Calculated properties

With r²SCAN+U, we obtain for pyrochlore Tm₂V₂O₇ a conduction-band effective mass of 0.60 m0. With r²SCAN+U, we obtain for Sr₂NiV₁₁O₂₂ in Pm a conduction-band effective mass of 7.50 m0. Calculations on AgCuF₆ in P312 with r2SCAN yield a conduction-band effective mass of 2.40 m0. Calculations on C₁₆H₁₃N₃O₂ in P1̄ with r²SCAN+rVV10 yield a conduction-band effective mass of 15.00 m0. Calculations on BiMn(BO₃)₂ in P1̄ with r²SCAN+U yield a conduction-band effective mass of 2.10 m0. Calculations on Tl₂BiAsTe₄ in P2/m with r²SCAN+rVV10 yield a conduction-band effective mass of 0.14 m0. With r²SCAN+rVV10, we obtain for NbSeCl3 in P2/c a conduction-band effective mass of 2.00 m0. With r²SCAN+rVV10, we obtain for CsKCdBr₄ in P2₁/m a conduction-band effective mass of 0.45 m0. Calculations on Li₄InRh₃O₈ in R3̄m with r2SCAN yield a conduction-band effective mass of 1.20 m0. With r²SCAN+U, we obtain for Ba₂LuCrO₆ in Fm3̄m a conduction-band effective mass of 2.50 m0. Calculations on CsBiZnTe₃ in Cmcm with r²SCAN+rVV10 yield a conduction-band effective mass of 0.13 m0. With r²SCAN+rVV10, we obtain for RbI₃ in Pnma a conduction-band effective mass of 1.80 m0.